formula & symmetry & system & method & remark & result \\
\hline
one Au adatom at the A step of Rh(111), the step with a square microfacet & - & - & transition-state theory on PBEsol & the same calculation in r2SCAN+rVV10 missed its lab check on barriers; only a scale, as the barrier is under 3 kT & adatom jump rate per path on the terrace at 400 °C 1.1e+11 s⁻¹ \\
tetragonal strontium titanate & I4/mcm & $\mathrm{Mn_{Ti}}$, overall spin moment 3 μB when the defect charge is 0, 4 μB when it is -1 & HSE06 hybrid DFT & depends on the cell's size; may include a distortion of the host itself & generalised configuration coordinate offset ΔQ between the 0 and -1 charge states 2.32 amu^½ Å; largest atomic displacement between the 0 and -1 charge states 0.23 Å \\
amorphous indium gallium zinc oxide with an atomic ratio of In:Ga:Zn = 3:2:1 & - & Zn atom (bonded to 4 O; 3.49 Å from the defect) at interstitial H (charge +1; as a hydroxyl; nearest metals Ga at 2.4 Å, Zn at 2.5 Å, Ga at 2.8 Å, Zn at 2.9 Å and Ga at 3.1 Å) & r2SCAN meta-GGA & not checked against measurements; a learned potential made the glass; without the cell's charged background, about 0.2 eV higher per unit of positive charge; with the core hole its sign may differ & Zn 1s binding energy shift without final-state effects, relative to the Zn average in the defect-free film 0.12 eV; initial-state ΔBE(Zn 1s) vs. the same atom without the defect -0.01 eV \\
CH$_3$CH$_2$I adsorbed on Ru(0001) already carrying 9.8 CO adsorbates per square nanometre & - & lateral cell area: 1.02 nm² & RPBE//rev-vdW-DF2 & the same calculation in rev-vdW-DF2 missed its lab check on clean surfaces & adsorption energy E$_{ads}$ (negative = bound) 0.28 eV; adsorption energy difference from the bare surface (positive if weaker) 0.72 eV \\
gas-phase ligand exchange SiH$_2$(OCH$_3$)$_2$ + SiH$_4$ → SiH$_3$OCH$_3$ + SiH$_3$OCH$_3$ & - & - & transition-state theory with Eckart tunneling on ωB97M-V//ωB97X-D3(BJ) & not checked against measurements; part of the path wasn't followed, so the barrier may be higher & log10 P$_{rxn}$ (per collision, T = 100 °C, high-pressure limit) -19.5; log10 P$_{rxn}$ (per collision, T = 200 °C, high-pressure limit) -16.3; log10 P$_{rxn}$ (per collision, T = 300 °C, high-pressure limit) -14.2; log10 P$_{rxn}$ (per collision, T = 400 °C, high-pressure limit) -12.7 \\
α-cristobalite SiO$_2$(101) slab with single (Q3) silanols at a coverage of 4.9 nm⁻² & - & surface O atom (bonded to H and Si, and to Al of the adsorbate; donating an H bond to O; level with the adsorbate-free surface's top heavy atom) beside intact adsorbed Al(iPr)3, at a coverage of 0.61/nm² & r²SCAN ΔSCF on r²SCAN+rVV10 geometries & its lab check passed, but had no case like this & binding energy E$_b$ of the oxygen 1s level with respect to the vacuum level of the surface without adsorbates (calibrated to one measured line) 539.30 eV; O 1s CLS relative to the substrate component 1.32 eV; O 1s CLS in the initial-state approximation, relative to the substrate peak 1.18 eV; relaxation contribution to the O 1s chemical shift with respect to the substrate peak 0.14 eV \\
lone Sn ad-atom directly on InAs(110), with no layer in between & - & - & transition-state theory on rev-vdW-DF2 with r²SCAN+rVV10's prefactor & the same calculation in r2SCAN+rVV10 missed its lab check on barriers; the adatom is metastable, as it's lower once it enters or rearranges the surface & single-path hopping rate in the second most favourable direction at 25 °C 0.0023 s⁻¹; single-path hopping rate in the second most favourable direction at 100 °C 2.2 s⁻¹; single-path hopping rate in the second most favourable direction at 250 °C 5500 s⁻¹; single-path hopping rate in the second most favourable direction at 400 °C 420000 s⁻¹ \\
monoclinic hafnium oxide & - & ($\mathrm{Zr_{Hf}}$–$\mathrm{Ti_{Hf}}$) defect complex, charge -2, spin 1, about C1 symmetry, nucleus: Hf with 7 O at 2.05 to 2.25 Å, 4.02 Å from the atom with the most spin & r²SCAN on HSE06 geometries & - & net spin within the atom's Voronoi cell 0.006 electrons \\
amorphous indium gallium zinc oxide with an atomic ratio of In:Ga:Zn = 2:1:1 & - & In atom (bonded to 5 O; 2.85 Å from the defect) at interstitial H (charge +1; as a hydroxyl; nearest metals Ga at 2.3 Å, In at 2.6 Å, In at 2.8 Å, Ga at 3.1 Å and In at 3.2 Å) & r2SCAN meta-GGA & such values missed their lab check, which had only other elements; a learned potential made the glass; includes a lasting rearrangement of the glass & QCC C_Q for In-115 291 MHz; asymmetry parameter η of the electric field gradient tensor 0.85 \\
bond-breaking step MoI$_4$* → MoI$_3$* + I* on silicon-precovered molybdenum (110), 10.7 Si nm⁻² & - & lateral cell area: 1.12 nm² & harmonic transition-state theory on RPBE//rev-vdW-DF2 & may be too fast, as any rise to the separated fragments isn't counted & log10 of the probability of reaction per surface impingement from the gas at 300 °C 0.0 \\
amorphous form of Ga$_2$O$_3$ & - & O atom (bonded to 3 Ga; 2.53 Å from the defect) at interstitial H (charge -1; as a hydroxyl; nearest metals Ga at 2.4 Å, Ga at 2.5 Å, Ga at 2.7 Å, Ga at 2.7 Å and Ga at 2.8 Å) & HSE06 on r²SCAN geometries & such values missed their lab check; a learned potential made the glass; metals trap two of the electrons & NQCC C_Q for ¹⁷O 5.62 MHz \\
Ti(cyclo[CCHCHCHCHCH]) adsorbed on Si/Ti-terminated C54-TiSi2(131) (axes a < b < c) & - & - & rev-vdW-DF2 & - & net Bader charge of the adsorbate -0.56 e; work function change upon adsorption at one adsorbate per 1.11 nm² -0.57 eV; highest-frequency harmonic mode of the adsorbate 3114 cm⁻¹ \\
zirconium silicate & I4$_1$/amd & $\mathrm{Ag_{Si}}$ & HSE06 hybrid DFT & - & nearest-neighbour Ag–O distance, charge state +3 1.85 Å; off-centre displacement of the Ag atom at charge +3 1.19 Å; nearest-neighbour Ag–O distance, charge state +2 1.86 Å; off-centre displacement of the Ag atom at charge +2 1.11 Å; nearest-neighbour Ag–O distance, charge state +1 1.87 Å; off-centre displacement of the Ag atom at charge +1 1.03 Å \\
amorphous indium zinc oxide with an atomic In:Zn ratio of 1:5 & - & Zn atom (bonded to 4 O; 2.36 Å from the defect) at an O vacancy holding two H (charge +2; as one H on metal and a hydroxyl; the missing O was bonded to 2 In and 2 Zn; nearest metals Zn at 1.9 Å, Zn at 1.9 Å, In at 2.6 Å, In at 2.9 Å and Zn at 3.3 Å) & r2SCAN meta-GGA & such values missed their lab check; a learned potential made the glass; the sign means little, as η is near 1 & ⁶⁷Zn quadrupolar coupling constant C_Q 12.9 MHz; asymmetry parameter η of the electric field gradient tensor 0.94 \\
wurtzite aluminum nitride & - & ($\mathrm{Be_{Al}}$–$\mathrm{B_{Al}}$) defect complex, charge 0, spin 1/2, about C1 symmetry, nucleus: Be with 3 N at 1.70 to 1.71 Å, part of the defect, 2.74 Å from the atom with the most spin & HSE06 hybrid DFT & - & ⁹Be isotropic hyperfine interaction constant a 1.10 MHz; axial hyperfine constant (A∥ − a$_{iso}$)/2 of the ⁹Be nucleus -0.53 MHz; ⁹Be nuclear quadrupolar coupling constant C$_Q$ 2.13 MHz; η$_Q$ 0.03; net spin within the atom's Voronoi cell 0.008 electrons; s contribution to the site's PAW-sphere spin magnetisation -0.001 electrons \\
gaseous HfCl3(StBu) & - & name: (tert-butanethiolato)trichlorohafnium & G0W0@ωB97X-D3(BJ)//ωB97X-D3(BJ) & not checked against measurements & E$_B$ of occupied level 13 (numbered from the HOMO, degenerate levels grouped) 15.8 eV; E$_B$ of occupied level 14 (numbered from the HOMO, degenerate levels grouped) 16.0 eV; E$_B$ of occupied level 15 (numbered from the HOMO, degenerate levels grouped) 18.3 eV; E$_B$ of occupied level 16 (numbered from the HOMO, degenerate levels grouped) 21.5 eV; E$_B$ of occupied level 17 (numbered from the HOMO, degenerate levels grouped) 22.9 eV; E$_B$ of occupied level 18 (numbered from the HOMO, degenerate levels grouped) 24.6 eV \\